An O atom (bonded to 1 Ga and 3 Zn; 3.13 Å from the defect) at interstitial H (charge -1; as a hydroxyl; nearest metals Ga at 2.2 Å, Zn at 2.4 Å, In at 2.7 Å, Ga at 2.8 Å and Zn at 2.9 Å) in low-density non-crystalline InGaZnO4 (mass density 5.53 g/cm³) was studied in HSE06 on r2SCAN geometries (remark: such values missed their lab check; a learned potential made the glass; metals trap two of the electrons, and in HSE06 such forms are almost never as stable as charge +1; includes a lasting rearrangement of the glass; the sign means little, as η is near 1), where its ¹⁷O quadrupole coupling constant (C_Q) equals -2.86 MHz.